Computed values

[r²SCAN+rVV10] bilayer TiS₂: normal stiffness = 70.7 GPa/nm, shear stiffness = 22.5 GPa/nm, gap between the layers' outermost nuclei = 2.95 Å
[r²SCAN+rVV10] bilayer AcAgP₂Se₆: normal stiffness = 45.4 GPa/nm, shear stiffness = 18.7 GPa/nm, gap between the layers' outermost nuclei = 3.10 Å
[r²SCAN+rVV10] bilayer Nb2CuSe4: normal stiffness = 73.4 GPa/nm, shear stiffness = 10.6 GPa/nm, gap between the layers' outermost nuclei = 3.15 Å
[r²SCAN+rVV10] bilayer InOBr (remark: this method failed a lab check: normal stiffness): normal stiffness = 36.4 GPa/nm
[r²SCAN+rVV10] bilayer Ta₂Se: normal stiffness = 72.3 GPa/nm, shear stiffness = 32.9 GPa/nm, gap between the layers' outermost nuclei = 2.78 Å
[r²SCAN+rVV10] bilayer NbTe₂I₂: normal stiffness = 35.4 GPa/nm, shear stiffness = 8.77 GPa/nm, gap between the layers' outermost nuclei = 2.39 Å
[r²SCAN+rVV10] bilayer Ta₂Te: normal stiffness = 64.7 GPa/nm, shear stiffness = 10.3 GPa/nm, gap between the layers' outermost nuclei = 3.25 Å
[r²SCAN+rVV10] bilayer TcCl₃ (remark: this method failed a lab check: normal stiffness): normal stiffness = 57.1 GPa/nm
[r²SCAN+rVV10] bilayer GeAs (remark: this method failed a lab check: normal stiffness): normal stiffness = 33.9 GPa/nm